{"formula": "Y2Sc2Sn2O", "sg": "I4/mmm, No. 139", "xc": "DFT-r2SCAN", "log-log slope of magnetic moment versus volume": 0.79, "inverse volume compressibility [GPa]": 85.0}